DFT results

PBEsol+SOC run on FePt3 (space group P4/mmm) finished: net magnetization = 0.00 μ_B/atom [experiment: FePt3 (disordered fcc, Fm-3m): saturation moment per atom = 1 μB (disordered by cold working, low temperature)]
r2SCAN meta-GGA run on Fe1 Mo2 Pt9 (space group P4/mmm) finished: net magnetization = 0.65 μ_B/atom
r2SCAN meta-GGA run on Eu1 Ga1 Pb1 (space group P6_3/mmc) finished: net magnetization = 2.33 μ_B/atom
r2SCAN meta-GGA run on Fe1 Zn2 (space group Pnma) finished: net magnetization = 0.79 μ_B/atom
vdW-DF run on Bi1 Cl6 Co1 Rb1 (space group P312), spins ferromagnetic (remark: doubtful: it relaxed to a cell whose proportions differ from the given one's by over 8%) finished: net magnetization = 0.33 μ_B/atom
GGA-PBEsol run on Fe5 Sn1 (space group P-3m1), -4.5% biaxial strain in the (0001) plane finished: net magnetization = 1.78 μ_B/atom
r2SCAN meta-GGA run on Al2 La1 O6 Ti1 (space group P-3m1) finished: net magnetization = 0.10 μ_B/atom
GGA-PBEsol run on Co1 In1 Ta1 Ti1 (space group P4mm) finished: net magnetization = 0.18 μ_B/atom
MS1 run on L12 FePd3, spins alternating (001) planes finished: net magnetization = 0.00 μ_B/atom [experiment: FePd3 (Cu3Au type, Pm-3m): saturation moment per atom = 1.1 μB (atomically ordered, low temperature)]
mTASK run on Gd1 H1 O1 (space group R-3m), +1.5% biaxial strain in the (0001) plane finished: net magnetization = 2.33 μ_B/atom
r2SCAN meta-GGA run on Ag3 Co2 (space group R-3m) finished: net magnetization = 0.77 μ_B/atom
HSE06 hybrid DFT run on Al3 Co1 Cu3 (space group R3m) finished: net magnetization = 0.24 μ_B/atom
SCAN+rVV10 run on Cr1 N5 Ti4 (space group I4/mmm) finished: net magnetization = 0.23 μ_B/atom
HSE06+D3(BJ) run on manganese(II) iodide (space group C2/m), on the lattice of MnAt2 finished: net magnetization = 0.00 μ_B/atom
GGA-PBEsol run on Co1 Fe3 Pt4 (space group I4/mmm) (remark: not the ground state; doubtful: the cells may be in different spin or electronic states, so their differences needn't come from the stated change) finished: net magnetization = 1.47 μ_B/atom
HISS run on Cr3 Ga1 Mn2 S8 (space group R-3m) (remark: not the ground state) finished: net magnetization = 1.36 μ_B/atom
rMS-RPBEl run on Co1 F6 Y1 (space group R-3), on the lattice of InCoF6 finished: net magnetization = 0.50 μ_B/atom
GGA-PBEsol run on CdCoO2 (space group P4/mmm) finished: net magnetization = 0.75 μ_B/atom
GGA-PBEsol run on Rb2HgRuF6 (space group Fm-3m) finished: net magnetization = 0.20 μ_B/atom
DFT-LDA run on Nb3 Se8 V1 (space group P-6m2) finished: net magnetization = 0.05 μ_B/atom
r2SCAN meta-GGA run on F6 Mo1 Pb1 (space group P312), -3% uniaxial strain along [0001] finished: net magnetization = 0.25 μ_B/atom
GGA-PBEsol run on Ni1 Pt1 (space group Pmmn), +2% uniaxial strain along [001] finished: net magnetization = 0.53 μ_B/atom [experiment: unstrained Ni1 Pt1 (disordered, Fm-3m): saturation moment per atom = 0.25 μB (disordered, vibrating sample magnetometer)]
DFT-LDA run on Co3Cu (space group Pmmn) finished: net magnetization = 1.20 μ_B/atom
GGA-PBEsol run on Fe6 Nb1 Ti5 (space group Immm) finished: net magnetization = 0.03 μ_B/atom